Calculations on tetragonal CaAl3Au4 [P4/mmm] with GGA-PBEsol (remark: without LO-TO splitting) yield a top optical phonon of 268 cm⁻¹.
Calculations on rhombohedral SrSc2HfO6 [R3] with r²SCAN (remark: without LO-TO splitting) yield a top optical phonon of 683 cm⁻¹.
With GGA-PBEsol, we obtain for tetragonal Sc4IrAu [P4/mmm] (constrained to the Ti4IrAu lattice) (remark: without LO-TO splitting) a top optical phonon of 350 cm⁻¹.
With r²SCAN, we obtain for trigonal CSi3 [P3m1] (remark: without LO-TO splitting) a top optical phonon of 766 cm⁻¹.
Calculations on orthorhombic In3AsS2 [Immm] (constrained to the Sc3AsS2 lattice) with HSE (remark: without LO-TO splitting) yield a top optical phonon of 301 cm⁻¹.
Calculations on trigonal ordered Si0.5Ge0.25Sn0.25 [P3m1] with LDA (remark: without LO-TO splitting) yield a top optical phonon of 458 cm⁻¹.
Calculations on FeSi-type RuSi [P2_13] (uniaxial ε_[001] = +3%, ε⊥ = 0) with GGA-PBEsol (remark: without LO-TO splitting) yield a top optical phonon of 435 cm⁻¹.
With PET-OMat-S (machine-learned potential), we obtain for Rb3AuI4 [Cmmm] (remark: doubtful: it relaxed to a cell whose proportions differ from the given one's by over 8%; without LO-TO splitting) a top optical phonon of 181 cm⁻¹.
Calculations on orthorhombic YAlO3 [Pnma] (pressure: 9 GPa) with GGA-PBEsol (remark: without LO-TO splitting) yield a top optical phonon of 763 cm⁻¹.
With rVV10, we obtain for rocksalt ZrN (+6.75% shear deformation between [001] and [110]) (remark: without LO-TO splitting) a top optical phonon of 469 cm⁻¹.
With PET-OMat-S (machine-learned potential), we obtain for orthorhombic YWO4 [Cmmm] (remark: without LO-TO splitting) a top optical phonon of 776 cm⁻¹.
Calculations on 1T-TaTe2 [P-3m1] with rVV10 (remark: without LO-TO splitting) yield a top optical phonon of 204 cm⁻¹.